Calculated properties

r2SCAN ΔSCF gives the vacancy-Zn pair (v_O–Zn_Ga) in monoclinic Ga1 In1 O4 Zn1 (space group P2/m) (Ga and Zn ordered in rows, charge -1, on the O site with 2 Ga at 1.88 to 2.15 Å and 2 Zn at 1.97 Å, atom: O with 1 Ga at 1.86 Å and 3 Zn at 1.95 to 2.20 Å, 2.1 Å from the defect) (remark: such values missed their lab check) a core-level O 1s binding-energy shift (relative to the same site in the perfect crystal) of -0.93 eV, a core-level O 1s binding-energy shift (relative to the mean over O's sites in the perfect crystal) of -0.66 eV, an initial-state part of the O 1s shift (relative to the same site in the perfect crystal) of -0.80 eV and a final-state (screening) part of the O 1s shift (relative to the same site in the perfect crystal) of -0.13 eV.